Calculated properties

Formula, Space group, Method, Result
In2YCsBr6, "R3, No. 146", r2SCAN+rVV10, mean Bader basin volume (Cs) 40.1 Å³; mean Bader basin volume (Y) 15.1 Å³; mean Bader basin volume (In) 34.5 Å³; mean Bader basin volume (Br) 41.6 Å³
Ru2MgLaGe2, "P4mm, No. 99", r²SCAN, mean Bader basin volume (La) 23.6 Å³; mean Bader basin volume (Mg) 8.5 Å³; mean Bader basin volume (Ru) 19.9 Å³; mean Bader basin volume (Ge) 23.9 Å³
Ni12Tb2P7, "P-6, No. 174", r²SCAN, mean Bader basin volume (Tb) 14.7 Å³; mean Bader basin volume (Ni) 10.5 Å³; mean Bader basin volume (P) 14.4 Å³
RuMn3Nb2, "C2/m, No. 12", r²SCAN, mean Bader basin volume (Nb) 15.7 Å³; mean Bader basin volume (Mn) 12.9 Å³; mean Bader basin volume (Ru) 18.9 Å³
ScAgSrSe3, "Pnma, No. 62", r²SCAN, mean Bader basin volume (Ag) 19.1 Å³; mean Bader basin volume (Sr) 19.4 Å³; mean Bader basin volume (Sc) 11.0 Å³; mean Bader basin volume (Se) 32.1 Å³
BaFe2(SeO3)4, P2/c, r2SCAN+U, mean Bader basin volume (Ba) 25.2 Å³; mean Bader basin volume (Fe) 7.6 Å³; mean Bader basin volume (Se) 16.0 Å³; mean Bader basin volume (O) 14.8 Å³
C30H44N2O4, "P-1, No. 2", r2SCAN+rVV10, mean Bader basin volume (C) 8.9 Å³; mean Bader basin volume (H) 6.6 Å³; mean Bader basin volume (O) 15.3 Å³; mean Bader basin volume (N) 13.4 Å³
C28H18Br4CuF2N2O2, C2, r2SCAN+rVV10, mean Bader basin volume (N) 12.7 Å³; mean Bader basin volume (H) 6.5 Å³; mean Bader basin volume (Cu) 11.3 Å³; mean Bader basin volume (C) 10.1 Å³; mean Bader basin volume (O) 13.5 Å³; mean Bader basin volume (Br) 33.9 Å³